Q: What does CHGNet 0.3.0 (machine-learned potential) give for the (100) facet of UCuSb2 (space group #129) (6.4 Å film)?
A: The surface energy is 0.55 J/m².

Q: What does HSE give for a neutral In-on-Zn antisite in Hf4ZnInN2 (space group P-6m2) (32-atom cell)?
A: The density of states within about 0.4 eV of the Fermi level is 0.265 states/eV per atom.

Q: What does r2SCAN+rVV10 give for TlCuMnSe2 (space group I-4m2) (remark: not the ground state)?
A: The largest spin moment on one atom is 4.329 μB.

Q: What does PET-OMat-S (machine-learned potential) give for the (100) facet of TaPt2Ni (space group #59) (8.8 Å film)?
A: The surface energy is 2.03 J/m².

Task: estimate the MACE-MPA-0+D3(BJ) (machine-learned potential) result for substitutional Sb on the As site (6-fold site) in As2SSe2 (space group #12) (1 in 12).
Answer: substitution energy -0.19 eV

Q: What does r2SCAN+D3(BJ)+SOC give for a neutral Pd monovacancy (site 3 of 3) in La2Pd4CuGa3 (space group #115) (30-atom cell, from the pure elements) (remark: doubtful: it includes the strain energy of another functional's geometry)?
A: The formation energy is 1.65 eV.

Task: estimate the GGA-PBEsol result for Ru2CoNi (space group #166).
Answer: volume 12.0 Å³ per atom

Task: estimate the r2SCAN+rVV10 result for substitutional Pd on the Ir site (next to 6 Ir and 6 Ta) in Ta4Ir5 (space group #139) (1 in 15).
Answer: substitution energy 0.94 eV

Task: estimate the HSE result for a neutral native Sn interstitial in In3Sn5 (space group #47) (32-atom cell, Sn-rich) (remark: doubtful: it includes the strain energy of another functional's geometry).
Answer: formation energy 1.44 eV

Q: What does GGA-PBEsol give for the (001) facet of Sc2Zr2N3 (space group #12) (10.9 Å film)?
A: The surface energy is 2.16 J/m².

Q: What does r2SCAN+D3(BJ)-ATM give for substitutional Se on the Te site (next to 4 Cd) in Cd3HgTe4 (space group #38) (1 in 16) (remark: doubtful: it includes the strain energy of another functional's geometry)?
A: The substitution energy is -0.33 eV.

Q: What does HSE give for the (110) facet of Rh8Cu (space group #139) (16.9 Å film) (remark: doubtful: it includes the strain energy of another functional's geometry)?
A: The surface energy is 2.46 J/m².

Q: What does HSE give for the (11-20) surface of BeZn2Te3 (space group P3m1) (8.4 Å film)?
A: The computed smallest direct gap is 2.969 eV.

Task: estimate the r²SCAN result for Sn2Si6C5Ge3 (space group #6).
Answer: lattice constant a 6.178 Å, lattice constant b 3.405 Å and lattice constant c 11.79 Å

Task: estimate the GGA-PBEsol result for a neutral Fe vacancy (13-fold site) in Fe6Al2B (space group P-62m) (27-atom cell).
Answer: density of states within about 0.4 eV of the Fermi level 0.747 states/eV per atom, spin polarisation near the Fermi level -28.32 %, net spin moment of the cell 33.35 μB and largest spin moment on one atom 2.284 μB

Q: What does r²SCAN give for the (0001) facet of ScTi3In3 (space group #176) (9.4 Å film)?
A: The surface energy is 1.25 J/m².

Task: estimate the r²SCAN result for the (010) facet of TaNb2Mo3 (space group #38) (4.8 Å film).
Answer: mean distance to the nearest neighbour 2.560 Å, distance between the film's outermost nuclei 3.142 Å and shortest distance between two atoms 2.496 Å

Q: What does GGA-PBEsol give for Nb3N (space group #62)?
A: The density of states within about 0.4 eV of the Fermi level is 0.529 states/eV per atom.

Task: estimate the r²SCAN result for a neutral Pt monovacancy (next to 2 Pt, 8 Si and 4 W) in TiWPt2Si4 (space group #123) (32-atom cell).
Answer: density of states within about 0.4 eV of the Fermi level 0.483 states/eV per atom

Task: estimate the r²SCAN result for Cd substituting for Al in W2MoAl (space group P42/mmc) (1 in 8).
Answer: density of states within about 0.4 eV of the Fermi level 0.375 states/eV per atom

Q: What does GGA-PBEsol give for the (001) surface of MgIn8 (space group I4/mmm) (9.8 Å film)?
A: The work function is 3.95 eV.

Task: estimate the HSE result for substitutional Ti on the Ca site in davemaoite (calcium metasilicate) (space group #221) (1 in 8).
Answer: computed gap between filled and empty levels 3.014 eV, net spin moment of the cell 2 μB and largest spin moment on one atom 1.717 μB

Task: estimate the DFT-LDA result for the (11-20) facet of PdNiCu2 (space group #166) (7.8 Å film).
Answer: work function 4.95 eV

Q: What does GAM give for a neutral K monovacancy in CsKSb3 (space group #69) (30-atom cell) (remark: doubtful)?
A: The net spin moment of the cell is 0.000 μB and the largest spin moment on one atom is 0.000 μB.